Task: estimate the r²SCAN+rVV10 result for Fm-3m Al(100) on Pbca ZnSb(100).
Answer: minimum interfacial distance 2.64 Å and interfacial dipole -0.590 eV

Task: estimate the r²SCAN+rVV10 result for P63/mmc Re(10-10) on Pa-3 PtAs2(100).
Answer: minimum interfacial distance 2.47 Å and interfacial dipole -0.343 eV

Q: What does HSE06+SOC give for the AlSb–In0.1875Ga0.8125Sb heterointerface on a (001) AlSb substrate?
A: The band offset CBM(In0.1875Ga0.8125Sb) − CBM(AlSb) is -0.655 eV, the band offset VBM(AlSb) − VBM(In0.1875Ga0.8125Sb) is -0.500 eV, the theoretical energy gap of AlSb is 1.54 eV and the theoretical energy gap of In0.1875Ga0.8125Sb is 0.387 eV.

Task: estimate the r²SCAN+rVV10 result for the rhombohedral TlBiS2(01-12)/rhombohedral NaInSe2(10-14) interface, coincidence cell 2.
Answer: work of separation (WoS) 0.583 J/m², minimum interfacial distance 2.57 Å and interfacial dipole 0.385 eV

Q: What does r²SCAN+rVV10 with HSE06 band edges give for MoSi2-type OsAl2(001) with a cubic GaSb(100) overlayer?
A: The band offset VBM(GaSb) − VBM(OsAl2) is 0.615 eV and the band offset CBM(GaSb) − CBM(OsAl2) is 0.195 eV.

Q: What does r²SCAN+rVV10 with HSE06 band edges give for F-43m NiMnSb(100) on P63mc InN(11-20), fit 3 (remark: this method failed a lab check: a barrier's change between two metals on one substrate)?
A: The electron Schottky barrier is -0.563 eV and the hole Schottky barrier is 1.25 eV.

Task: estimate the r²SCAN+rVV10 result for the orthorhombic SrN6(011)/SnSe(010) (Cmcm) interface, coincidence cell 2.
Answer: work of separation (WoS) 0.252 J/m², minimum interfacial distance 3.02 Å and interfacial dipole 0.102 eV

Q: What does DFT-r2SCAN give for Ti8ON7 in Fm-3m?
A: The net magnetization is 0.00 μB per atom.

Q: What does DFT-r2SCAN give for the rhombohedral Mg3 Mo1 O6(10-14) surface in R3 (remark: may be polar)?
A: The surface energy per unit area is 1.18 J/m².

Task: estimate the r²SCAN+rVV10 result for the body-centered cubic Ta(100)/cubic MgS(100) interface (remark: this method failed a lab check: work of separation).
Answer: work of separation (WoS) 1.44 J/m²

Task: estimate the r²SCAN+rVV10 result for the tetragonal WSi2(110)/monoclinic LaNbO4(010) interface, coincidence cell 2.
Answer: minimum interfacial distance 1.76 Å and interfacial dipole 1.00 eV

Q: What does r²SCAN+rVV10 give for TiN(001) on TiO2-ended BaTiO3(001) (cubic perovskite structure) (remark: this method failed a lab check: a work of adhesion's change between two substrates)?
A: The interfacial cleavage energy is 1.74 J/m², the metal–substrate work of adhesion W_a (not exceeding 2σ_metal) is 1.74 J/m² and the Young contact angle θ_Y is 91.4 degrees.

Task: estimate the r²SCAN+rVV10 result for Pt(001) on Nb2O5(111) (B-type pentoxide structure).
Answer: interlayer distance at the interface 1.80 Å

Q: What does r²SCAN+rVV10 with HSE06 band edges give for tetragonal CuInSe2(103) with a rhombohedral Ba3As2O8(0001) overlayer, coincidence cell 3?
A: The band offset VBM(Ba3As2O8) − VBM(CuInSe2) is -2.49 eV and the band offset CBM(Ba3As2O8) − CBM(CuInSe2) is 3.03 eV.

Q: What does r²SCAN+rVV10 with HSE06 band edges give for Mo0.5W0.5Te2 on In2Se3-oct (remark: unreliable, as it has next to no gap; this method failed a lab check: barrier for holes)?
A: The band offset VBM(In2Se3-oct) − VBM(Mo0.5W0.5Te2) is -1.70 eV.

Task: estimate the DFT-r2SCAN result for the Tl/CdZnTe2(110) metal-semiconductor junction.
Answer: interface energy 0.122 J/m²

Q: What does DFT-r2SCAN give for cubic Au1 Li2 Sn1 in F-43m?
A: The net magnetization is 0.00 μB per atom.

Task: estimate the DFT-r2SCAN result for the NiAl/In2AsP(110) metal-semiconductor junction.
Answer: interface energy 1.30 J/m²

Task: estimate the r²SCAN+rVV10 result for the cubic ZnTe(110)/monoclinic SrNb2O6(010) interface.
Answer: work of separation (WoS) 0.448 J/m², minimum interfacial distance 2.05 Å and interfacial dipole 0.842 eV

Task: estimate the r²SCAN+rVV10 with HSE06 band edges result for Fm-3m CaS(100) on P4/nmm LaCuOS(001), fit 3.
Answer: band offset VBM(CaS) − VBM(LaCuOS) -1.43 eV and band offset CBM(CaS) − CBM(LaCuOS) -0.886 eV

Q: What does DFT-r2SCAN give for the orthorhombic Os1 Si2(101) surface in Cmce?
A: The surface energy per unit area is 1.74 J/m².

Task: estimate the r²SCAN+rVV10 with HSE06 band edges result for face-centered cubic Pt(100)/half-Heusler YNiSb(110), coincidence cell 3 (remark: this method failed a lab check: a barrier's change between two metals on one substrate).
Answer: electron Schottky barrier 0.176 eV and hole Schottky barrier 0.225 eV

Task: estimate the r²SCAN+rVV10 with HSE06 band edges result for orthorhombic SrH2(100) with a hexagonal CdSe(11-20) overlayer.
Answer: band offset VBM(CdSe) − VBM(SrH2) 0.283 eV and band offset CBM(CdSe) − CBM(SrH2) -2.47 eV

Task: estimate the HSE06+SOC result for the In0.0625Ga0.9375As–Al0.4375Ga0.5625As0.625P0.375 heterointerface on a (001) GaAs substrate.
Answer: band offset CBM(Al0.4375Ga0.5625As0.625P0.375) − CBM(In0.0625Ga0.9375As) 0.290 eV, band offset VBM(In0.0625Ga0.9375As) − VBM(Al0.4375Ga0.5625As0.625P0.375) 0.392 eV, theoretical energy gap of In0.0625Ga0.9375As 1.19 eV and theoretical energy gap of Al0.4375Ga0.5625As0.625P0.375 1.87 eV

Task: estimate the r²SCAN+rVV10 with HSE06 band edges result for Fm-3m SrO(100) on P42/ncm AuBr(001).
Answer: band offset VBM(SrO) − VBM(AuBr) -0.0230 eV and band offset CBM(SrO) − CBM(AuBr) 2.25 eV

Task: estimate the r²SCAN+rVV10 with HSE06 band edges result for P63/mmc Mo2GaC(0001) on P63/mmc K3As(0001) (remark: this method failed a lab check: a barrier's change between two metals on one substrate).
Answer: electron Schottky barrier -0.00304 eV and hole Schottky barrier 0.732 eV

Q: What does r²SCAN+rVV10 give for PtSeS on In2Se3-tet?
A: The E_bind is 13.1 meV Å⁻², the van der Waals gap is 3.39 Å and the interfacial dipole is 0.120 eV.

Q: What does r²SCAN+rVV10 with HSE06 band edges give for hexagonal MoSe2(0001) with an orthorhombic Ca3VN3(010) overlayer?
A: The band offset VBM(Ca3VN3) − VBM(MoSe2) is 0.431 eV and the band offset CBM(Ca3VN3) − CBM(MoSe2) is 0.937 eV.

Q: What does r²SCAN with HSE06 band edges give for the NiGe/BeTe(001) metal-semiconductor junction (remark: this method failed a lab check: a barrier's change between two contacts on one III–V crystal; this method failed a lab check: a barrier's change between two nitrides or other such compounds on Si or Ge)?
A: The electron Schottky barrier is 1.66 eV and the hole Schottky barrier is 0.745 eV.

Q: What does r²SCAN+rVV10 with HSE06 band edges give for Cu3Au-type HfIr3(100)/cubic BaS(100) (remark: this method failed a lab check: a barrier's change between two metals on one substrate)?
A: The electron Schottky barrier is 0.330 eV and the hole Schottky barrier is 2.74 eV.

Q: What does r²SCAN+rVV10 give for the hexagonal K3P(10-10)/cubic InP(110) interface?
A: The work of separation (WoS) is 0.742 J/m², the minimum interfacial distance is 2.55 Å and the interfacial dipole is -1.96 eV.

Task: estimate the r²SCAN+rVV10 result for the hexagonal SrP(10-10)/monoclinic Gd3BiO3(100) interface.
Answer: work of separation (WoS) 1.07 J/m², minimum interfacial distance 2.37 Å and interfacial dipole -0.434 eV